Simulation summary

compound & symmetry & system & theory & remark & result \\
\hline
ordered Hf2Zr0.5Ti0.5N2O3 & No. 8 & - & DFT (PBEsol) & - & median optical transition energy E_med 6.523 eV \\
RaPtCl6 & R-3m & -0.75% biaxial strain in the (0001) plane & LAK & - & median optical transition energy E_med 7.669 eV \\
CdCu2SiTe4 & No. 42 & - & HSE06 hybrid DFT & - & median optical transition energy E_med 4.655 eV \\
As2BaGeO8 & No. 12 & -1.6% (001) biaxial strain & DFT (PBEsol) & - & median optical transition energy E_med 9.589 eV; elastic strain energy 4.465 meV/atom; mean in-plane stress (negative in compression) -2.948 GPa \\
orthorhombic SiS2 & Ibam & -4.5% biaxial strain in the (010) plane & r2SCAN+D3(BJ) & - & median optical transition energy E_med 7.891 eV; elastic strain energy 21.64 meV/atom; mean in-plane stress (negative in compression) -3.228 GPa \\
AuI4Tl & No. 12 & under an applied pressure of 2 GPa & r2SCAN meta-GGA & - & median optical transition energy E_med 1.904 eV \\
GeF4 & I-43m & at 1 GPa & r2SCAN+D3(BJ) & - & median optical transition energy E_med 14.20 eV \\
O3SnZn & No. 127 & - & HSE06+BSE & - & median optical transition energy E_med 7.077 eV \\
InO3Sn & No. 162 & -2.4% (0001) biaxial strain & r2SCAN meta-GGA & - & median optical transition energy E_med 6.831 eV; elastic strain energy 12.21 meV/atom; mean in-plane stress (negative in compression) -4.620 GPa \\
rhombohedral double perovskite Ba2BiO6Ta & - & under an applied pressure of 6 GPa & DFT (PBEsol) & - & median optical transition energy E_med 6.708 eV \\
Pb6S2SeTe3 & No. 12 & +1.5% (001) biaxial strain & DFT (PBEsol) & - & median optical transition energy E_med 2.151 eV; elastic strain energy 2.786 meV/atom; mean in-plane stress (negative in compression) 1.004 GPa \\
CaO5Ti2 & No. 2 & at the lattice parameters of CaGe2O5 & SCAN & - & median optical transition energy E_med 7.232 eV \\
Li3N & No. 63 & - & mTASK & - & median optical transition energy E_med 7.196 eV \\
Ga4Al2N5P & Cm & - & LAK & - & median optical transition energy E_med 7.587 eV \\
ordered Mg2Zn0.5Hg0.5As2 & No. 156 & - & TPSS & - & median optical transition energy E_med 2.900 eV \\
SrTa2O6 & P4/mmm & +2% biaxial strain in the (001) plane & TPSS & - & median optical transition energy E_med 5.992 eV; elastic strain energy 14.16 meV/atom; mean in-plane stress (negative in compression) 8.146 GPa \\
chalcopyrite BCuSe2 & No. 122 & +1% (100) biaxial strain & r2SCAN meta-GGA & - & median optical transition energy E_med 4.987 eV; elastic strain energy 1.526 meV/atom; mean in-plane stress (negative in compression) 1.478 GPa \\
AgGaOS & No. 1 & P1 configuration, 55% heteroatomic pairs & HSE06 hybrid DFT & doubtful: a label or description may not fit the structure that was computed & median optical transition energy E_med 7.450 eV \\
akimotoite (MgSiO3) & R-3 & +1.5% biaxial strain in the (11-20) plane & TASK & - & median optical transition energy E_med 16.20 eV \\
chalcopyrite AgGaS2 & - & +3.6% (100) biaxial strain & WC & - & median optical transition energy E_med 4.859 eV \\
As3CdCsZn3 & No. 25 & - & r2SCAN meta-GGA & - & median optical transition energy E_med 3.624 eV \\
HfPtS3Te & No. 156 & +1.5% [0001] uniaxial strain & TPSS & - & median optical transition energy E_med 2.814 eV \\
CGeO4 & No. 82 & - & G0W0+BSE & - & median optical transition energy E_med 12.55 eV \\
Mg2Zn2SeTe3 & P-4m2 & - & G0W0+BSE & - & median optical transition energy E_med 5.316 eV \\